Crystal & Space group & System & Method & γ$_{surf}$ [J/m^2] \\
\hline
La3CuN3 & P4/mmm & (210) surface & r2SCAN & 1.00 \\
rhombohedral Y$_{2}$Ni$_{15}$Cu$_{2}$ & R$\bar{3}$m & (11$\bar{2}$0) face & r2SCAN & 2.06 \\
YRe2SiC & Cmcm & (001) surface & r²SCAN+rVV10 & 2.56 \\
monoclinic GdY$_{3}$Fe$_{4}$O$_{12}$ & Pm & (001) face & r2SCAN & 1.31 \\